First-principles data

When SrMgPdSi2 (I-4m2) is calculated with DFT-r2SCAN, the absorption of a small sphere in water (400 to 700 nm) is 17 μm²/μm³ and the absorption of a small sphere in water (700 to 1350 nm) is 11 μm²/μm³.
We ran DFT-r2SCAN on Sc7Al (Fm-3m) and found that its absorption of a small sphere in water (400 to 700 nm) is 25 μm²/μm³ and its absorption of a small sphere in water (700 to 1350 nm) is 5.3 μm²/μm³.